Computed values

We ran DFT-r2SCAN on Zr diffusing by the vacancy mechanism in AlRh (Pm-3m, #221) (substituting for Al, as a complex with a vacant Al site) and found that its Bader charge on Zr at the saddle point is 1.70 e, its transition-state zirconium magnetic moment is 0 μB, its V_rel (saddle point) is 7.9 Å³ and its minimum Zr-Rh distance at the transition state is 2.43 Å.
We ran DFT-r2SCAN on the F–Si complex (F_O–Si_Zr) in monoclinic O2Zr (charge -1, on the O site with 4 Zr at 2.15 to 2.27 Å, atom: Zr with 6 O at 2.01 to 2.22 Å and 1 F at 2.21 Å, 2.2 Å from the defect) and found that its ground-state Bader charge of Zr is 2.66 e and its shift in the QTAIM atomic charge of Zr from its value in the defect-free crystal is 0.00 e.
When Zr_B at the (111) CTB in AsB (F-43m, #216) (rotational twin, defect charge q = +1) is calculated with r²SCAN (VASP), the net atomic charge of Zr from Bader analysis, site nearest the fault plane is 1.6 e, the distance from Zr on the site closest to the fault plane to its nearest As neighbor is 2.432 Å, the distance of the Zr atom from its nominal position when occupying the site nearest the fault plane is 1.00 Å, the Q_Bader(Zr), far from the fault is 1.6 e, the shortest Zr–As bond length far from the fault is 2.433 Å and the off-center displacement of Zr far from the fault is 1.00 Å.
When a Zr atom (in C12H33N4Zr; bonded to 4 N, and to O of the surface) of reacted Zr(NEtMe)4 (turned into C12H33N4Zr (with H from the slab, on O)) on (0001) surface of β-Si3N4 with OH and NH coverages of 6.0 and 6.0 nm⁻² (surface coverage 0.67 nm⁻²) is calculated with r²SCAN on r²SCAN+rVV10 geometries (remark: the surface is metastable, as it has a lower form; other products may be lower), the ground-state Bader charge of Zr is 2.39 e, the QTAIM charge of Zr in the presence of the core hole, including the hole's charge is 2.30 e and the core-hole-induced increase in the adsorbate's Bader electron count (overestimates CT) is 0.13.